Calculated properties

DFT (r2SCAN) run on sapphire (Al2O3), C-for-Al substitution complexed with a native O interstitial, charge -1, C1 symmetry, local vibrational mode: the 2nd highest of 3, mainly a stretch of O-C finished: fractional contribution of the defect's carbon atom to the kinetic energy of the mode = 0.55, squared amplitude of the normalised mass-weighted eigenvector on one O atom at a distance of 1.34 Å from the defect C = 0.34, fractional contribution of the defect's oxygen atom to the kinetic energy of the mode = 0.04, polar angle θ of the displacement relative to c (defect C) = 51 °